Calculated properties

an independent-particle absorption spectrum (r2SCAN+rVV10, shifted to G0W0's gap) predicts that Rb2Se3 (space group Cmc21) (gap: G0W0, wavelength: 480, thickness: 500) has an optical constant n at 480 nm of 2.72 and a refractive-index anisotropy at 480 nm of 1.277.